Formula	Space group	Case	Theory	Remark	Result	experimental value
V3MoN2	P3m1	-	GGA-PBEsol	-	bulk modulus B 262 GPa	-
Bi4In4Se8TeS3	Pm	-	rev-vdW-DF2	-	computed minimum direct band gap 0.326 eV	-
rhombohedral In2O3	-	-	HLE16	doubtful	reciprocal of the direction-averaged inverse hole effective mass 2.080 m_e	-
ordered Mg0.25Hg0.75S	R3m	+4.5% biaxial strain in the (11-20) plane	r²SCAN	-	energy difference ΔE with respect to the unstrained lattice 27.12 meV per atom; half-trace of the in-plane stress tensor (compression negative) 3.888 GPa	-
post-perovskite Al2O3	-	at 4.5 GPa	r²SCAN	-	reciprocal of the direction-averaged inverse hole effective mass 1.063 m_e	-
ScZnAlSn	Pmmm	-	HSE12s	-	transverse acoustic velocity vT in polycrystalline form 2.726 km s⁻¹; Debye characteristic temperature from elastic data 338.6 K	-
Mn2Co3Ge	P6_3/mmc	-	BEEF-vdW	-	electronic density of states near the Fermi level (within about 0.4 eV) 1.058 states/eV per atom; spin polarisation near the Fermi level -47.17 %; maximum atom-resolved spin moment 3.363 μB	-
SO2	Aea2	at 1 GPa	evGW@r2SCAN	-	computed minimum direct band gap 8.393 eV	-
monoclinic Cu2GeS3	-	-	HSE	doubtful: it includes the strain energy of another functional's geometry	formation enthalpy -0.43 eV per atom	formation enthalpy = -213.7 kJ/mol, or -0.3691 eV/atom (298 K, EMF)
Cr4NiGaS8	F-43m	-	optB86b-vdW	-	net spin moment 0.77 μ_B/atom	-
C10H22MnN4O16P4	P-1	at 2.5 GPa	rev-vdW-DF2+U	-	maximum atom-resolved spin moment 4.657 μB	-
Au2CuBi	P4/mmm	-	PET-MAD-S 1.6 (machine-learned potential)	without LO-TO splitting	maximum zone-center phonon frequency (no LO-TO splitting) 149 cm^-1	-
NiRuCu3	Imm2	-	GGA-PBEsol	-	volume 11.6 Å³ per atom	-
In2GaP2As	I4mm	-	revTPSS	-	formation enthalpy 0.01 eV per atom	-
PtCo3Al4	P4/mmm	-	PET-OMat-S (machine-learned potential)	-	formation enthalpy -0.68 eV per atom	-
SrSb2	P2_1/m	-	r²SCAN	-	volume 32.7 Å³ per atom	-
Ta6InSn	Pm-3	-	HSE	-	computed bandgap 0.00 eV	-
α-quartz SiO2	-	+1.5% shear strain between [0001] and [11-20]	r²SCAN	-	energy difference ΔE with respect to the unstrained lattice 0.567 meV per atom; σ_shear 0.895 GPa	-
Ti2Pd2SiGe	P2_1/m	at 8 GPa	GAM	-	computed bandgap 0.00 eV	-
SnS2	P-6m2	-	GW (G0W0@r2SCAN)	doubtful	k (589 nm) 0.148	-
Sb4SeO7	P-1	-	B3PW91	-	computed minimum direct band gap 1.414 eV	-
Co2B	I4/mcm	-	PBEsol+DMFT	-	largest paramagnetic-state d-shell local moment at long times 0.459 μB; maximum instantaneous local moment of a d shell 1.494 μB; mass enhancement m*/m 1.783	-
ZrTiSi	P4/nmm	-	HSE	-	volume 17.7 Å³ per atom	-
Ba2SiSe2S2	P2_1/m	-	GW (G0W0@HSE06)	-	computed bandgap 4.09 eV	-